Crystal  Case  Theory  Remark  Result
m-HfO₂  Ca(Hf)–Mg(Hf) pair  HSE06  Ca_Hf–Mg_Hf(-4) may not be converged  binding energy E_b ((Ca(Hf)–Mg(Hf))′′′′ from Ca(Hf)′′ + Mg(Hf)′′, > 0 is attractive) -0.67 eV
4H-SiC  Mg(Si)–V(Si) pair  r2SCAN  Mg_Si–v_Si(-3) can rearrange into a lower defect; Mg_Si–v_Si can rearrange into a lower defect; v_Si can rearrange into a lower defect  binding energy E_b ((Mg(Si)–V(Si))′′′ from Mg(Si)′′ + V(Si)′, > 0 is attractive) -1.04 eV